DFT results

1. MnNiBi2 (P-3m1, #164): DFT-r2SCAN density of electronic states g(E) within roughly 0.2 eV on either side of the Fermi level 0.517 states/eV per atom, spin polarisation in the vicinity of the Fermi level -29.47 %, maximum spin magnetic moment on a single atom 4.023 μ_B
2. MoS2, sheet: DFT-r2SCAN (remark: without LO-TO splitting) highest Γ-point phonon frequency 468 1/cm